Simulation summary

Crystal	Space group	System	Theory	In binding energy (one added atom) [eV]	Relaxation volume of one In interstitial [Å³]	ΔM_tot of the cell on adding one In atom [Bohr magnetons]
ordered CdTe0.5Se0.5	#115	In interstitial	r2SCAN+rVV10	-2.08	33.9	0.00
orthorhombic In2Mo3O12	-	In self-interstitial	DFT-r2SCAN	-1.37	15.5	1